Calculated properties

phonons alone in r2SCAN, at 300 K run on Pr₄Zn₃Si₅ (P6̄m2, no. 187) finished: mean free path of electrons at 300 K in r2SCAN = 7.2 nm
phonons alone in r2SCAN, at 300 K run on PbPt₆O₈ (Pm3̄, no. 200) finished: mean free path of electrons at 300 K in r2SCAN = 18.2 nm
phonons alone in r2SCAN, at 300 K run on Ti₃Ag₇C₂ (P3̄m1, no. 164) finished: mean free path of electrons at 300 K in r2SCAN = 20.8 nm
phonons alone in r2SCAN, at 300 K run on MnP-type nickel monosilicide finished: mean free path of electrons at 300 K in r2SCAN = 14.4 nm
phonons alone in r2SCAN, at 300 K run on ReRh₃Be₁₆Al₄ (P4̄3m, no. 215) finished: mean free path of electrons at 300 K in r2SCAN = 8.0 nm
phonons alone in r2SCAN, at 300 K run on LiMgZr₄N₆ (Pmmm, no. 47) finished: mean free path of electrons at 300 K in r2SCAN = 8.4 nm
phonons alone in r2SCAN, at 300 K run on HfZrN₂ (R3̄m, no. 166) finished: mean free path of electrons at 300 K in r2SCAN = 4.3 nm
phonons alone in r2SCAN, at 300 K run on La₃Rh₉SiB₅ (P6̄2m, no. 189) finished: mean free path of electrons at 300 K in r2SCAN = 5.4 nm